DFT results

Ag6 Eu1 In6 (space group Immm, no. 71) by PBE+U → lattice constant a 5.818 Å, lattice constant b 9.900 Å, lattice constant c 9.979 Å
In2ScGa2AlN6 (space group Cm), +1% uniaxial strain along [001] by DFT (PBEsol) → lattice constant a 12.16 Å, lattice constant b 3.325 Å, lattice constant c 7.980 Å, density 5.589 g/cm³, mean distance to the nearest neighbour 1.977 Å, shortest distance from N to its first shell of neighbours 1.888 Å
Li8 O6 V1 (space group R-3, no. 148), -2% (0001) biaxial strain by DFT (PBE) → lattice constant a 5.260 Å, lattice constant c 15.17 Å, density 2.774 g/cm³, mean distance to the nearest neighbour 1.902 Å, shortest distance from Li to its first shell of neighbours 1.861 Å, longest distance from Li to its first shell of neighbours 2.481 Å
K2LiCr3F12 (space group R-3m) by PBE+U → lattice constant a 7.348 Å, lattice constant c 17.78 Å
TlGaBi2 (space group P4/mmm) by DFT (PBEsol) → lattice constant a 4.712 Å, lattice constant c 4.981 Å, density 10.39 g/cm³, mean distance to the nearest neighbour 3.332 Å, shortest distance from Tl to its first shell of neighbours 3.332 Å, longest distance from Tl to its first shell of neighbours 3.428 Å
Fe1 Ni2 (space group Cmmm, no. 65) by DFT (PBE) → lattice constant a 3.538 Å, lattice constant b 10.69 Å, lattice constant c 3.552 Å, density 8.568 g/cm³, mean distance to the nearest neighbour 2.501 Å, shortest distance from Ni to another atom 2.497 Å; vs experiment: Fe1 Ni2 (awaruite, Pm-3m): density 8.1 g/cm³ (natural mineral, specific gravity, minor Co, S and SiO2)
CdZn4S5 (space group I-4m2), +2% biaxial strain in the (110) plane by DFT (PBE) → lattice constant a 3.897 Å, lattice constant c 28.45 Å, density 4.111 g/cm³, mean distance to the nearest neighbour 2.395 Å, shortest distance from Cd to its first shell of neighbours 2.557 Å, longest distance from Cd to its first shell of neighbours 2.557 Å
ordered CdS0.75Se0.25 (space group Amm2, no. 38), [010] axis strained uniaxially by -1.5% by DFT (PBE) → lattice constant a 4.240 Å, lattice constant b 8.357 Å, lattice constant c 12.13 Å, density 4.829 g/cm³, mean distance to the nearest neighbour 2.577 Å, shortest distance from Cd to its first shell of neighbours 2.557 Å
As2 Cl2 Mo1 Ta1 (space group Cm, no. 8), [001] axis strained uniaxially by -2.4% by PBE+D3(BJ) → lattice constant a 12.27 Å, lattice constant b 3.272 Å, lattice constant c 5.594 Å, density 7.562 g/cm³, mean distance to the nearest neighbour 2.461 Å, shortest distance from Cl to its first shell of neighbours 2.419 Å
MnNbP2 (space group P-3m1), at 1.5 GPa by DFT (PBE) → lattice constant a 3.304 Å, lattice constant c 6.065 Å, density 6.077 g/cm³, mean distance to the nearest neighbour 2.390 Å, shortest distance from Mn to its first shell of neighbours 2.341 Å, longest distance from Mn to its first shell of neighbours 2.341 Å
As2 Ga3 P1 (space group P3m1, no. 156) by DFT (PBE) → lattice constant a 3.993 Å, lattice constant c 19.75 Å, density 4.749 g/cm³, mean distance to the nearest neighbour 2.438 Å, shortest distance from P to its first shell of neighbours 2.396 Å, longest distance from P to its first shell of neighbours 2.430 Å
ordered Hf0.75Zr0.25N (space group C2/m, no. 12), [010] axis strained uniaxially by +1.5% by DFT (r2SCAN) → lattice constant a 10.57 Å, lattice constant b 3.249 Å, lattice constant c 5.536 Å, density 12.10 g/cm³, mean distance to the nearest neighbour 2.249 Å, shortest distance from N to its first shell of neighbours 2.237 Å
Na1 O4 Sr1 V1 (space group Pnma, no. 62) by PBE+U → lattice constant a 7.182 Å, lattice constant b 5.884 Å, lattice constant c 10.29 Å
Cd6 S3 Se1 Te2 (space group P3m1, no. 156) by DFT (LDA) → lattice constant a 4.240 Å, lattice constant c 20.85 Å, density 5.652 g/cm³, mean distance to the nearest neighbour 2.552 Å
ZrSi2N4 (space group Pm), -1% uniaxial strain along [100] by DFT (PBE) → lattice constant a 7.778 Å, lattice constant b 3.089 Å, lattice constant c 7.876 Å, density 3.903 g/cm³, mean distance to the nearest neighbour 1.799 Å, shortest distance from Si to its first shell of neighbours 1.710 Å
Mo3 S5 Ta1 Te3 (space group Pm, no. 6) by PBE+D3(BJ) → lattice constant a 5.734 Å, lattice constant b 3.214 Å, lattice constant c 13.04 Å, density 6.992 g/cm³, mean distance to the nearest neighbour 2.495 Å, β of the conventional cell 90.32 °